Computed values

With DFT-r2SCAN, we obtain for H at the Al/TiN coincidence phase boundary with (111) planes facing each other and Ti-terminated TiN (one solute atom per 0.90 nm², matched at 13:12 surface cells, rotated by 16.1°, TiN strained by -1.7% and -1.7%) (remark: not checked against measurements; an idealized interface, with no sites tried inside the TiN; the fracture surfaces are metastable; the conductor would break within itself first) a free-surface segregation energy from an interstitial site in bulk Al (negative if bound) (solute on the Al fracture surface) of -0.92 eV.
Calculations on C at the coincidence interface of Al(111) with Al2-terminated α-Al2O3(0001) (one solute atom per 0.83 nm², matched at 3:1 surface cells, rotated by 30°, Al2O3 strained by 2.8% and 2.8%) with DFT-r2SCAN (remark: not checked against measurements; an idealized interface, with no sites tried inside the Al2O3; the interface's composition is only metastable; a lower, rearranged form isn't counted; the fracture surfaces are metastable; the conductor would break within itself first) yield a free-surface segregation energy from an interstitial site in bulk Al (negative if bound) (solute on the Al fracture surface) of -0.26 eV.